DFT results

- amorphous InGaZnO4 (cooled at 270 K/ps), O atom (neighbours Ga at 1.87 Å (which has 4 O), Zn at 2.06 Å (4 O), Ga at 2.18 Å (5 O), In at 2.23 Å (5 O)), defect-free, quenched sample 5, 1 eV broadening, energy scale calibrated to ZnO's measured peak: r2SCAN with a full core hole (remark: such values missed their lab check; a learned potential made the glass) onset energy of the oxygen K-edge NEXAFS spectrum at the 0.25 Mb level 532.31 eV, spectral centroid Ec of the oxygen K-edge absorption in the range 528 to 548 eV 538.29 eV, photon energy of the 1st of 2 absorption maxima at the oxygen K edge 534.3 eV, O K-edge photoabsorption peak location (no. 2 of 2) 539.4 eV
- amorphous In-Ga-Zn oxide (In:Ga:Zn = 3:2:1), O atom (neighbours Ga at 1.82 Å (which has 4 O), Zn at 1.95 Å (4 O), Ga at 1.98 Å (5 O)), defect-free, quenched sample 6, 1 eV broadening, energy scale calibrated to ZnO's measured peak: r2SCAN with half a core hole (remark: such values missed their lab check; a learned potential made the glass) onset energy of the oxygen K-edge NEXAFS spectrum at the 0.25 Mb level 532.36 eV, spectral centroid Ec of the oxygen K-edge absorption in the range 528 to 548 eV 538.95 eV, photon energy of the 1st of 3 absorption maxima at the oxygen K edge 536.2 eV, O K-edge photoabsorption peak location (no. 2 of 3) 540.3 eV, energy of the 3rd of 3 peaks in the O K-edge XAS spectrum 545.9 eV